First-principles data

Within HSE, CsPo (space group P63/mmc) is found to have a calculated energy band gap of 0.00 eV.
Within WC, cubic VNi$_2$Ga (space group Fm$\bar{3}$m) is found to have a calculated energy band gap of 0.00 eV.
Within AM05, rhombohedral Pd$_2$NiAu (space group R$\bar{3}$m) is found to have a calculated energy band gap of 0.00 eV.
orthorhombic Be$_4$ZnCd$_3$S$_2$Te$_6$ (space group Fmm2) was studied in PBE0, where its calculated energy band gap equals 2.68 eV.
Within HSE, the (110) facet of orthorhombic Rh$_3$Co$_7$ (space group Amm2) (5.8 Å thin film) is found to have a calculated energy band gap of 0.00 eV.
monoclinic Ca$_3$Ag$_2$F$_8$ (space group P2/m) was studied in HSE03+SOC, where its calculated energy band gap equals 3.96 eV.
The (010) facet of monoclinic Zr$_3$C$_2$O (space group C2/m) (4.9 Å thin film) was studied in AM05, where its calculated energy band gap equals 0.00 eV.
The (100) facet of orthorhombic Na$_2$PtS$_2$ (space group Cmc2$_1$) (3.6 Å thin film) was studied in r²SCAN, where its calculated energy band gap equals 1.31 eV.
Within r²SCAN+D3(BJ), a free-standing 2D crystal of tetragonal LaOAt (space group P4/nmm) (1 ML) is found to have a calculated energy band gap of 3.54 eV.
Within HSE, the (110) surface of Ag7Al3 (space group Pmm2) (9.4 Å film) is found to have a calculated energy band gap of 0.00 eV.
Within TM, the (110) surface of HfNb2Mo (space group P4/mmm) (9.1 Å film) is found to have a calculated energy band gap of 0.00 eV.
GdAgIn (space group P-62m) was studied in MGGAC, where its calculated energy band gap equals 0.00 eV.
Sr5N2Se2 (space group C2/m) was studied in HSE, where its calculated energy band gap equals 1.53 eV.
The (010) facet of orthorhombic SnGe$_3$ (space group Imm2) (d$_{slab}$ = 13.7 Å, hydrogen termination) was studied in HSE (remark: doubtful), where its calculated energy band gap equals 0.21 eV.
The (110) facet of tetragonal Ga$_2$PSb (space group I$\bar{4}$2d) (12.3 Å thin film) was studied in HISS, where its calculated energy band gap equals 1.64 eV.
The (100) facet of tetragonal K$_2$MnI$_5$ (space group I4mm) (4.2 Å thin film) was studied in HISS, where its calculated energy band gap equals 0.99 eV.